Computed values

According to r2SCAN, tetragonal Pb₂Mg₄BaSi (space group No. 123) has a mean atomic volume of 27.1 Å^3/atom.

At the LDA level, tetragonal ScYSe₂ (space group No. 123) shows a mean atomic volume of 20.9 Å^3/atom.

According to rVV10, rhombohedral Zn₃RuCa₂ (space group No. 166) has a mean atomic volume of 19.3 Å^3/atom.

According to r2SCAN+rVV10, orthorhombic Fe₂Ca₃O₅ (space group No. 71) has a density of states within about 0.2 eV of the Fermi energy of 0.265 states/eV per atom, a spin polarization near the Fermi level of -77.72 % and a maximum site-projected spin moment of 3.176 μB.

According to PBEsol, orthorhombic Zn₂AuAgZr₂ (space group No. 38) has a density of states within about 0.4 eV of the Fermi energy of 0.542 states/eV per atom, a largest normal-mode wavenumber at the simulation cell's Brillouin-zone center of 234.0 1/cm and a mixing enthalpy with respect to P6̄m2 ZrAgZn and P6̄m2 ZrAuZn of -1.365 meV per atom.

According to PET-OMAD-S (machine-learned potential), cadmium silicon phosphide chalcopyrite has an elastic constant C44 of 49.69 GPa, a largest normal-mode wavenumber at the simulation cell's Brillouin-zone center of 472.0 1/cm, a Hill-averaged Poisson ratio of 0.299, a polycrystalline P-wave velocity of 5.728 km s⁻¹, a transverse acoustic velocity vT in polycrystalline form of 3.069 km s⁻¹ and a Debye temperature derived from elastic moduli of 370.4 K. Experimentally, CdSiP2 (I-42d) has a Debye temperature of 282 K (chalcopyrite).

According to optB86b-vdW, Hf2N2AtBr (space group C2/c) has a theoretical bandgap energy of 1.90 eV.

At the HSEsol level, hexagonal Pd₅Ru (space group No. 189) shows a density of states within about 0.2 eV of the Fermi energy of 1.093 states/eV per atom.

According to HSE06, BaScPd2Ga2 (space group P-3m1) (remark: without LO-TO splitting) has a highest-frequency Γ mode without LO–TO splitting of 222 1/cm.

According to GAM, orthorhombic Al₅Ti₃ (space group No. 65) has an enthalpy of formation of -0.41 eV per atom.

At the r2SCAN level, chalcopyrite CuBSe₂ (remark: without LO-TO splitting) shows a highest-frequency Γ mode without LO–TO splitting of 579 1/cm.

According to r2SCAN, tetragonal CaCs₂Cl₄ (space group No. 139) has a theoretical bandgap energy of 5.79 eV.

According to HSE06, wolframite-type NiMoO4 (space group P2/c) (-1.2% uniaxial strain along [100]) (remark: not the ground state) has a magnetic moment of 0.33 Bohr magnetons per atom.

According to r2SCAN+D3(BJ)-ATM, wurtzite magnesium selenide (space group No. 186) (+1% biaxial strain in the (0001) plane) has a mean atomic volume of 26.2 Å^3/atom.

According to vdW-DF3-opt1, orthorhombic V₄C₃ (space group No. 65) has a theoretical bandgap energy of 0.00 eV.

At the LDA level, BN (space group R3m) shows a theoretical bandgap energy of 5.10 eV. In the lab, BN (h-BN, P63/mmc) shows a band gap of 6.1 eV.

At the PBEsol level, rhombohedral ordered Sn₁.₅GeSi₀.₅N₄ (space group No. 160) shows a bulk elastic modulus of 211 GPa.

At the r2SCAN level, tetragonal Au₆PdCd (space group No. 139) (at 6 GPa) shows an a of 4.031 Å, a c of 16.50 Å, a mass density of 17.35 g/cm^3, a ⟨dNN⟩ of 2.851 Å, a minimum first-shell distance around Cd of 2.851 Å and a longest Cd–X distance (X = first-shell neighbor) of 2.864 Å.

According to r2SCAN, tetragonal Ca₂AsCl (space group No. 123) (remark: without LO-TO splitting) has a highest-frequency Γ mode without LO–TO splitting of 222 1/cm.

At the Stillinger-Weber (force field) level, cinnabar-type cadmium telluride shows a lowest zone-center optical phonon frequency (negative if imaginary) of 16.66 1/cm.

According to PBEsol, tetragonal RuRb₂ClBr₅ (space group No. 107) has an elastic constant C13 of 11.06 GPa, an elastic constant C33 of 19.78 GPa, an elastic constant C44 of 8.71 GPa, a maximum site-projected spin moment of 1.293 μB, a Hill-averaged Poisson ratio of 0.295 and a polycrystalline P-wave velocity of 2.289 km s⁻¹.

According to r2SCAN, hexagonal CuY₃Mg₃Si₂ (space group No. 189) (remark: doubtful) has a 300 K lattice-scattering resistivity in the basal plane of 106.1 uOhm cm, a c-axis electron-phonon resistivity at 300 K of 37.52 uOhm cm, a λe-ph of 0.138 and an electron MFP at 300 K of 12.20 nm.

At the PBEsol level, Zn2SiO4 (space group I-42d) shows an enthalpy of formation of -2.07 eV per atom. Experiment gives Zn2SiO4 (R-3) a formation enthalpy of -1636.7 kJ/mol (298 K).

At the PBEsol level, HfZrMoRh (space group F-43m) shows an enthalpy of formation of -0.47 eV per atom.